Calculated properties

Q: What does LDA give for an atomically thin sheet of MoS<sub>2</sub>?
A: The electron affinity (EA) is 4.2 eV.

Q: What does PBE give for an atomically thin sheet of AlNbAs<sub>2</sub>I<sub>2</sub> (remark: doubtful)?
A: The electron affinity (EA) is 5.1 eV.

Task: estimate the revPBE result for an atomically thin sheet of ordered PbS<sub>0.5</sub>Se<sub>0.5</sub> (biaxial strain ε<sub>∥</sub> = +1%).
Answer: electron affinity (EA) 3.0 eV

Task: estimate the rev-vdW-DF2 result for an atomically thin sheet of BiSbTe<sub>3</sub>.
Answer: electron affinity (EA) 4.5 eV

Q: What does HSE06@PBE give for an atomically thin sheet of ordered In<sub>0.5</sub>Ga<sub>0.5</sub>S<sub>0.5</sub>Se<sub>0.5</sub> (uniaxial strain of +4.8% in the sheet plane, transverse to the shortest primitive vector) (remark: doubtful)?
A: The electron affinity (EA) is 4.7 eV.

Task: estimate the PBEsol result for an atomically thin sheet of AlS.
Answer: electron affinity (EA) 3.6 eV

Q: What does PBEsol+SOC give for an atomically thin sheet of H<sub>2</sub>CdO<sub>2</sub> (biaxial strain ε<sub>∥</sub> = -1%)?
A: The electron affinity (EA) is 2.1 eV.

Task: estimate the r²SCAN result for an atomically thin sheet of BiSbS<sub>3</sub> (remark: doubtful).
Answer: electron affinity (EA) 5.1 eV

Q: What does r²SCAN give for an atomically thin sheet of Sb<sub>2</sub>OS<sub>2</sub> (uniaxial strain of +4.8% in the sheet plane, transverse to the shortest primitive vector)?
A: The electron affinity (EA) is 3.3 eV.

Task: estimate the PBE result for an atomically thin sheet of ordered InTe<sub>0.5</sub>Se<sub>0.375</sub>S<sub>0.125</sub> (remark: doubtful).
Answer: electron affinity (EA) 4.3 eV

Task: estimate the PBE result for an atomically thin sheet of AgCl.
Answer: electron affinity (EA) 4.7 eV

Q: What does PBEsol give for an atomically thin sheet of Mo<sub>3</sub>S<sub>4</sub>Te<sub>2</sub> (-0.8% uniaxial strain along the shortest lattice vector) (remark: doubtful)?
A: The electron affinity (EA) is 3.4 eV.

Task: estimate the PBEsol result for an atomically thin sheet of ordered GeS<sub>0.5</sub>Se<sub>0.5</sub>.
Answer: electron affinity (EA) 3.4 eV

Q: What does RPBE give for an atomically thin sheet of Ga<sub>3</sub>Te<sub>2</sub>Se (remark: doubtful)?
A: The electron affinity (EA) is 3.7 eV.

Q: What does HSE06 give for a sheet of LiAlCl4?
A: The electron affinity (EA) is 2.6 eV.

Q: What does MS2 give for an atomically thin sheet of ordered Sn<sub>0.5</sub>Ge<sub>0.5</sub>S<sub>2</sub> (uniaxial strain of +1% in the sheet plane, transverse to the shortest primitive vector)?
A: The electron affinity (EA) is 5.6 eV.